With CCSD(T)//ωB97X-D3(BJ), we obtain for the gas-phase dissociative electron attachment e⁻ + SiH2FI → SiH2F⁻ + I (remark: not checked against measurements) a thermochemical threshold E_th(0 K) of 1.79 eV. With CCSD(T)//ωB97X-D3(BJ), we obtain for the gas-phase dissociative ionization e⁻ + GaMeCl → GaCl + CH3⁺ + 2 e⁻ (remark: not checked against measurements) a thermochemical threshold E_th(0 K) of 10.61 eV. With B2GP-PLYP-D3(BJ)//ωB97X-D3(BJ), we obtain for the gas-phase ion-pair formation e⁻ + TeS → Te⁺ + S⁻ + e⁻ (remark: not checked against measurements) a thermochemical threshold E_th(0 K) of 10.11 eV. With PBE0-D3(BJ)//ωB97X-D3(BJ), we obtain for the gas-phase dissociative electron attachment e⁻ + B(CH2tBu)Cl2 → BCl2⁻ + CH2tBu (remark: not checked against measurements) a thermochemical threshold E_th(0 K) of 3.08 eV. With PBE0-D3(BJ)//ωB97X-D3(BJ), we obtain for O⁻ production by DEA to gas-phase SbO₂F with SbOF as the neutral fragment (remark: not checked against measurements) a thermochemical threshold E_th(0 K) of 0.62 eV. With CCSD(T)//ωB97X-D3(BJ), we obtain for NH₂⁻ formation from CoCl(NH₂) by gas-phase DEA with loss of neutral CoCl (remark: not checked against measurements; spin-contaminated) a thermochemical threshold E_th(0 K) of 2.89 eV. Calculations on the gas-phase EI fragmentation Rh(O)H + e⁻ → [RhH]⁺ + O + 2e⁻ with CCSD(T)//ωB97X-D3(BJ) (remark: not checked against measurements; a large triples correction) yield a thermochemical threshold E_th(0 K) of 12.22 eV. Calculations on dissociative electron ionisation of an isolated InHBr₂ molecule giving neutral InHBr, Br⁺ and 2 outgoing electrons with ωB97M-V//ωB97X-D3(BJ) (remark: not checked against measurements) yield a thermochemical threshold E_th(0 K) of 15.07 eV. Calculations on the gas-phase dissociative ionization e⁻ + Ti(NH2)3(NMe2) → Ti(NH2)3⁺ + NMe2 + 2 e⁻ with ωB97M-V//ωB97X-D3(BJ) (remark: not checked against measurements) yield a thermochemical threshold E_th(0 K) of 9.53 eV. Calculations on dissociative electron ionisation of an isolated PI₃ molecule giving neutral PI₂, I⁺ and 2 outgoing electrons with B2GP-PLYP-D3(BJ)//ωB97X-D3(BJ) (remark: not checked against measurements) yield a thermochemical threshold E_th(0 K) of 12.13 eV. Calculations on the gas-phase dissociative ionization e⁻ + ZrCl3(OtBu) → ZrCl3 + OtBu⁺ (rearranged) + 2 e⁻ with r²SCAN-D4//ωB97X-D3(BJ) (remark: not checked against measurements) yield a thermochemical threshold E_th(0 K) of 10.94 eV. With CCSD(T)//ωB97X-D3(BJ), we obtain for the gas-phase ion-pair formation e⁻ + AlH(SMe) → Al(SMe)⁺ + H⁻ + e⁻ (remark: not checked against measurements) a thermochemical threshold E_th(0 K) of 9.36 eV. Calculations on the EI fragmentation Pt(CO)₂(NH₃) + e⁻ → [CO]⁺ + Pt(CO)(NH₃) + 2e⁻ (gas phase) with ωB97M-V//ωB97X-D3(BJ) (remark: not checked against measurements) yield a thermochemical threshold E_th(0 K) of 14.79 eV. Calculations on the gas-phase ion-pair formation e⁻ + CoCp(C2H4)2 → Co(C2H4)2⁺ + Cp⁻ + e⁻ with r²SCAN-D4//ωB97X-D3(BJ) (remark: not checked against measurements) yield a thermochemical threshold E_th(0 K) of 7.57 eV. Calculations on the gas-phase ion-pair formation e⁻ + SiH3(CH2Ph) → SiH3⁻ + CH2Ph⁺ + e⁻ with r²SCAN-D4//ωB97X-D3(BJ) (remark: not checked against measurements) yield a thermochemical threshold E_th(0 K) of 8.93 eV. With B2GP-PLYP-D3(BJ)//ωB97X-D3(BJ), we obtain for the gas-phase dissociative electron attachment e⁻ + ZnH(vinyl) → Zn(vinyl) + H⁻ (remark: not checked against measurements) a thermochemical threshold E_th(0 K) of 2.81 eV. Calculations on the gas-phase dissociative electron attachment e⁻ + WF3Cl2 → WF3Cl⁻ + Cl with B2GP-PLYP-D3(BJ)//ωB97X-D3(BJ) (remark: not checked against measurements) yield a thermochemical threshold E_th(0 K) of 1.10 eV. With ωB97M-V//ωB97X-D3(BJ), we obtain for the gas-phase dissociative electron attachment e⁻ + Al(vinyl)3 → Al(vinyl)2 + C2H3⁻ (remark: not checked against measurements) a thermochemical threshold E_th(0 K) of 3.35 eV. Calculations on the gas-phase dissociative ionization e⁻ + PCl3 → PCl2⁺ + Cl + 2 e⁻ with ωB97M-V//ωB97X-D3(BJ) (remark: not checked against measurements) yield a thermochemical threshold E_th(0 K) of 11.82 eV. Calculations on the gas-phase dissociative electron attachment e⁻ + TaH2Cl3 → TaH2Cl2 + Cl⁻ with ωB97M-V//ωB97X-D3(BJ) (remark: not checked against measurements) yield a thermochemical threshold E_th(0 K) of 0.49 eV. With ωB97M-V//ωB97X-D3(BJ), we obtain for the gas-phase dissociative electron attachment e⁻ + ZnMe(nBu) → ZnMe + nBu⁻ (remark: not checked against measurements) a thermochemical threshold E_th(0 K) of 2.97 eV. With B2GP-PLYP-D3(BJ)//ωB97X-D3(BJ), we obtain for the gas-phase dissociative ionization e⁻ + RuF(NH2) → RuF + NH2⁺ + 2 e⁻ (remark: not checked against measurements) a thermochemical threshold E_th(0 K) of 14.45 eV. With CCSD(T)//ωB97X-D3(BJ), we obtain for dissociative electron ionisation of an isolated ZrFCl molecule giving neutral ZrF, Cl⁺ and 2 outgoing electrons (remark: not checked against measurements; a ground state's spin is unsure) a thermochemical threshold E_th(0 K) of 17.90 eV. With CCSD(T)//ωB97X-D3(BJ), we obtain for the gas-phase EI fragmentation ReOF₂ + e⁻ → [ReF₂]⁺ + O + 2e⁻ (remark: not checked against measurements; some of this molecule's thresholds have a large triples correction) a thermochemical threshold E_th(0 K) of 15.96 eV. Calculations on dissociative electron ionisation of an isolated ReO₃(NH₂) molecule giving neutral ReO₂(NH₂), O⁺ and 2 outgoing electrons with ωB97M-V//ωB97X-D3(BJ) (remark: not checked against measurements) yield a thermochemical threshold E_th(0 K) of 19.37 eV. Calculations on the gas-phase dissociative ionization e⁻ + Si(NMe2)(OMe) → Si(NMe2)⁺ + OCH3 + 2 e⁻ with CCSD(T)//ωB97X-D3(BJ) (remark: not checked against measurements) yield a thermochemical threshold E_th(0 K) of 11.02 eV. Calculations on the gas-phase dissociative electron attachment e⁻ + SMe → CH3 + S⁻ (parent molecule: methanethiyl radical) with ωB97M-V//ωB97X-D3(BJ) (remark: not checked against measurements) yield a thermochemical threshold E_th(0 K) of 1.05 eV. With CCSD(T)//ωB97X-D3(BJ), we obtain for H⁻ production by DEA to gas-phase AlH₂(SH) with AlH(SH) as the neutral fragment (remark: not checked against measurements) a thermochemical threshold E_th(0 K) of 2.85 eV. Calculations on the gas-phase dissociative ionization e⁻ + BCl2(dmp) → BCl2⁺ + dmp + 2 e⁻ (dmp: 3-dimethylaminopropyl) with r²SCAN-D4//ωB97X-D3(BJ) (remark: not checked against measurements) yield a thermochemical threshold E_th(0 K) of 12.41 eV. Calculations on dissociative electron ionisation of an isolated RhBr₄ molecule giving neutral RhBr₃, Br⁺ and 2 outgoing electrons with CCSD(T)//ωB97X-D3(BJ) (remark: not checked against measurements; a ground state's spin is unsure) yield a thermochemical threshold E_th(0 K) of 13.30 eV. Calculations on the gas-phase dissociative electron attachment e⁻ + LaCl2(SMe) → LaCl(SMe) + Cl⁻ with CCSD(T)//ωB97X-D3(BJ) (remark: not checked against measurements) yield a thermochemical threshold E_th(0 K) of 1.79 eV. Calculations on the gas-phase dissociative ionization e⁻ + Ta(OMe)2 → Ta(OMe) + OCH3⁺ (rearranged) + 2 e⁻ with PBE0-D3(BJ)//ωB97X-D3(BJ) (remark: not checked against measurements; a ground state's spin is unsure) yield a thermochemical threshold E_th(0 K) of 12.62 eV.